DFT results

Compound	Case	Method	Remark	Result
CH2NH on W(110)	-	r2SCAN+rVV10//rev-vdW-DF2	the same calculation in rev-vdW-DF2 missed its lab check	adsorption energy (negative values indicate binding) -3.18 eV; formation energy relative to CH4(g), NH3(g) and H2(g) -0.49 eV
Rh_Mo in a-Mo2C	average over sites	PBEsol on r2SCAN geometries	not checked against measurements; a learned potential made the glass	substitution energy relative to bulk Rh and bulk Mo 0.11 eV
bare Ir(111) surface	Cl atom (bonded to 3 Ir of the surface) of reacted HCl (split into Cl (on Ir) and H (on Ir)), adsorbed at a surface density of 0.98 × 10¹⁴ per cm²	r2SCAN on r2SCAN+rVV10 geometries	other products may be lower	Bader charge on Cl in the ground state -0.35 e; Cl Bader charge (core-hole state, incl. hole charge) 0.01 e; ΔN_Bader of the adsorbate (core-hole state minus ground state, overestimates charge transfer) 0.64
gallium zinc oxide (amorphous, 1 Ga per 1 Zn)	Ga atom (neighbours O at 1.85, 1.87, 1.96 and 2.24 Å; nearest metal Ga at 2.89 Å; 1.81 Å from the defect) with the most spin in its sphere at an O vacancy (charge +1; the missing O was bonded to 2 Ga and 1 Zn; nearest metals Ga at 1.8 Å, Ga at 1.9 Å, Zn at 2.6 Å, Ga at 3.5 Å and Ga at 3.8 Å)	HSE06 on r2SCAN geometries	not checked against measurements; a learned potential made the glass; this method's Ga and In couplings were 30 to 70% too small in two measured radicals; the isotropic part lacks core polarization; this form is never the stable one in HSE06	⁶⁹Ga Fermi-contact hyperfine constant 1241 MHz; smallest-magnitude principal value of the ⁶⁹Ga hyperfine tensor 1185 MHz; ⁶⁹Ga hyperfine principal value (intermediate in magnitude) 1186 MHz; ⁶⁹Ga HFC tensor principal value of greatest magnitude 1352 MHz